Simulation summary

Crystal; Case; Theory; Remark; Dissociation energy at 0 K [eV]
gas-phase dissociation SiCl3(OSiMe3) → SiCl3 + OSiMe3; -; CCSD(T)//ωB97X-D3(BJ); not checked against measurements; 6.01
gas-phase dissociation MgH(NEt2) → Mg(NEt2) + H; -; CCSD(T)//ωB97X-D3(BJ); not checked against measurements; 3.03
gas-phase dissociation MnCp(CO)2(CNMe) → MnCp(CO)2 + CNMe; CNMe: methyl isocyanide; ωB97M-V//ωB97X-D3(BJ); "not checked against measurements; the double hybrid and the other functionals disagree; a ground state's spin is unsure"; 1.80
gas-phase dissociation Nb(O)H(OiPr)2 → NbH(OiPr)2 + O; -; ωB97M-V//ωB97X-D3(BJ); not checked against measurements; 7.51
gas-phase dissociation Sb(NEtMe)2(OH) → Sb(NEtMe)2 + OH; -; ωB97M-V//ωB97X-D3(BJ); not checked against measurements; 3.66
gas-phase dissociation LaCl₃(py) → LaCl₂(py) + Cl; py: pyridine; B2GP-PLYP-D3(BJ)//ωB97X-D3(BJ); not checked against measurements; 5.10
gas-phase dissociation YCp2Br → YCp2 + Br; -; B2GP-PLYP-D3(BJ)//ωB97X-D3(BJ); not checked against measurements; 5.00
the gas-phase dissociation SbH2(NHtBu) → SbH(NHtBu) + H; -; CCSD(T)//ωB97X-D3(BJ); not checked against measurements; 2.67
gas-phase dissociation NbCl5(PMe3) → NbCl4(PMe3) + Cl; -; B2GP-PLYP-D3(BJ)//ωB97X-D3(BJ); not checked against measurements; 3.11
gas-phase dissociation P(NH2)(NHtBu)2 → P(NHtBu)2 + NH2; -; ωB97M-V//ωB97X-D3(BJ); not checked against measurements; 3.47
TiCl₃ + O₂CH dissociation channel of the isolated TiCl₃(O₂CH) molecule; -; CCSD(T)//ωB97X-D3(BJ); "not checked against measurements; some of this molecule's thresholds have a large triples correction"; 4.32
gas-phase dissociation Zr(OMe)4(OMe2) → Zr(OMe)4 + Me2O; -; B2GP-PLYP-D3(BJ)//ωB97X-D3(BJ); not checked against measurements; 0.47